Calculated properties

Tl2Hg3S4 (20-1) surface (C2/c, #15), terminated by Tl over S, Hg, Tl, HgS2 and S, from the bulk band edges
functional: HSE06
EA: 3.63 eV

Zn2SiO4 (I-42d), (110) surface, ending in O over O and Zn, from the bulk band edges
functional: r²SCAN
EA: 5.30 eV

La2Mo3O12 (lanthanum(III) molybdate) (P-42_1m, #113), (001) surface plane, terminated by O over Mo, from the bulk band edges
functional: r²SCAN
EA: 4.81 eV

BaGa2As2 (10-1) surface (P2_1/c, #14), terminated by Ga over BaGaAs2, from the bulk band edges
functional: HSE06
EA: 2.31 eV

Pd2OCl2 (I41/amd), (101) surface, ending in Cl over O, from the bulk band edges
functional: HSE06
EA: 4.49 eV

CsGaTe2 (11-1) surface (C2/c, #15), terminated by Cs over Te and Cs2Te2, from the bulk band edges
functional: r2SCAN+rVV10
EA: 2.78 eV

LiTbSe2 (0001) surface (R-3m, #166), terminated by a half layer of Li over Se, from the bulk band edges
functional: HSE06
remark: 4f levels left out
EA: 2.62 eV

Ag3(NO3)2(N3) (Cmc2_1, #36), (100) surface plane, terminated by O over NO, from the bulk band edges
functional: HSE06
EA: 4.53 eV